Calculated properties

Task: estimate the r2SCAN meta-GGA result for La$_{12}$Fe$_{6}$Bi (space group Im$\bar{3}$).
Answer: magnetisation 0.052 T and spin polarisation at Fermi level -12 %

Q: What does r2SCAN meta-GGA give for ScZrCoRh (space group F$\bar{4}$3m)?
A: The magnetisation is 0.18 T and the spin polarisation at Fermi level is 72 %.

Task: estimate the r2SCAN+rVV10 result for Al$_{2}$AmCl$_{8}$ (space group P2/c).
Answer: magnetisation 0.28 T

Task: estimate the r2SCAN+U result for CaMnSbO$_{6}$ (space group P$\bar{3}$1c).
Answer: magnetisation 0.21 T and spin polarisation at Fermi level 100 %

Task: estimate the r2SCAN+rVV10 result for K$_{3}$Ce$_{3}$GeSe$_{8}$ (space group R$\bar{3}$m).
Answer: magnetisation 0.025 T and spin polarisation at Fermi level 98 %

Task: estimate the r2SCAN meta-GGA result for Ni$_{6}$Pt$_{12}$Cu (space group R$\bar{3}$).
Answer: magnetisation 0.39 T and spin polarisation at Fermi level -39 %

Q: What does r2SCAN meta-GGA give for Ni5Pt6 (space group P2/m)?
A: The magnetisation is 0.52 T and the spin polarisation at Fermi level is -53 %.

Q: What does r2SCAN meta-GGA give for MgRh$_{2}$Cu (space group P4/mmm)?
A: The magnetisation is 0.19 T and the spin polarisation at Fermi level is -13 %.